First-principles data

compound & space group & case & functional & remark & result \\
\hline
W2C & P-31m & dissolved Mg, rich limits set by the pure elements or spontaneous vacancies, ignoring other compounds & PBEsol on r²SCAN geometries & not checked against measurements & activation energy for interstitial diffusion at equilibrium under W-rich conditions, referenced to the most stable site 6.59 eV; activation energy for interstitial diffusion at equilibrium under C-rich conditions, referenced to the most stable site 6.69 eV \\
Ta$_{4}$N$_{5}$ & I4/m, No. 87 & dissolved In, chemical-potential range limited by precipitation of the pure elements or by vacancies forming spontaneously, without other compounds as competing phases & DFT (r2SCAN) & not checked against measurements; this route is in doubt & activation energy for interstitial diffusion at equilibrium under Ta-rich conditions, referenced to the most stable site 4.95 eV; activation energy for interstitial diffusion at equilibrium under N-rich conditions, referenced to the most stable site 6.61 eV \\
hafnium diboride & P6/mmm, No. 191 & dissolved Zn, chemical-potential range limited by precipitation of the pure elements or by vacancies forming spontaneously, without other compounds as competing phases & PBEsol on r²SCAN geometries & not checked against measurements; may not be converged with the cell's size; this route is in doubt & activation energy for interstitial diffusion at equilibrium under Hf-rich conditions, referenced to the most stable site 10.31 eV; activation energy for interstitial diffusion at equilibrium under B-rich conditions, referenced to the most stable site 10.32 eV \\
WN & Pm-3m & dissolved In, rich limits set by the pure elements or spontaneous vacancies, ignoring other compounds & PBEsol on r²SCAN geometries & not checked against measurements & activation energy for interstitial diffusion at equilibrium under W-rich conditions, referenced to the most stable site 5.85 eV; activation energy for interstitial diffusion at equilibrium under N-rich conditions, referenced to the most stable site 6.94 eV \\